DFT results

- an isolated pair of neutral Fe and Pd atoms, lowest electronic state found, positive if the Pd end is positive: scalar-relativistic r2SCAN dipole moment (1.3 Å apart) -0.05 D, dipole moment (1.4 Å apart) -0.46 D, dipole moment (1.5 Å apart) -0.56 D, dipole moment (1.6 Å apart) -0.40 D, dipole moment (1.8 Å apart) -0.28 D, dipole moment (2 Å apart) -0.32 D
- alpha-AlF3 (R-3c), As on Al's site: DFT-HSE06 distance from the As atom to its nearest neighbour, F (charge -2) 1.83 Å, displacement of the As atom from the lattice site (charge -2) 0.98 Å, distance from the As atom to its nearest neighbour, F (charge -3) 1.87 Å, displacement of the As atom from the lattice site (charge -3) 1.29 Å
- dissociation of adsorbed AlH(CH3)2 into adsorbed Al(CH3)2 and H on the Al/Ni-terminated NiAl(110) surface: r2SCAN+rVV10//rev-vdW-DF2 (remark: this method puts whole depositions too far uphill) reaction energy (each species adsorbed separately) -0.14 eV
- amorphous SiO2 surface carrying 4.1 × 10¹⁴ OH/cm², band of the torsion of CH3 bonded to C (mixed with the skeletal bend at Hf bonded to three N and O; 2 modes per cell) at the reacting site after the step O-H* + Hf(NEtMe)4 → O-Hf(NEtMe)3* + HNEtMe, 1.5 nm² surface cell: r2SCAN+rVV10 (remark: such values missed their lab check in r2SCAN+rVV10; one small patch, and a learned potential made the glass; the product may have lower forms; less sure, as it couples to atoms that were held) harmonic wavenumber (intensity-weighted mean) 318 cm-1, harmonic wavenumber with D in place of H 264 cm-1
- antimony-doped tetragonal Hf0.5Zr0.5O2 (space group P42/nmc) with Sb on 6.25% of its cation sites and compensating vacancies on 1.56% of its O sites, σ = 0, single SQS configuration, Hf15Zr15Sb2O63: r2SCAN+rVV10 (remark: the tetragonal cell is distorted, and is tetragonal only on average) mean Bader charge of Sb 2.01 e, mean Bader charge of Hf 2.73 e, mean Bader charge of Zr 2.69 e, mean Bader charge of O -1.36 e
- structurally distorted (100)-oriented cubic TaN with a bare surface, S atom (bonded to H and C, and to Ta of the surface) of intact adsorbed EtSH, at a coverage of 0.65/nm²: r2SCAN ΔSCF on r2SCAN+rVV10 geometries (remark: its lab check passed, but had no case like this; the thin slab distorts; the surface is metastable, as it has a lower form; the slab is probably too thin, so it may be 0.4 eV off) core-level S 2p3/2 binding energy (from the Fermi level, calibrated to one measured line) 164.25 eV
- rhombohedral Sb2Te3, La_Sb: DD-RSH-CAM (remark: this method missed its lab check) only stable charge 0.00 e
- zincblende Al0.67Sc0.33N containing substitutional Ca (8.33 at.%, cation basis) and O (8.33 at.%, anion basis), σ = 0, single SQS configuration, Al28Sc16Ca4N44O4: HSE06 on r2SCAN+rVV10 geometries (remark: not checked against measurements) highest filled level relative to the wurtzite phase's (aligned at the anions) 0.10 eV, lowest empty level relative to the wurtzite phase's (aligned at the anions) -0.63 eV